Calculated properties

- orthorhombic WNbC₂ in Imm2: HSE12 (remark: doubtful: it includes the strain energy of another functional's geometry) E_mix (ref. WC and NbC, both P6̄m2) 26.58 meV per atom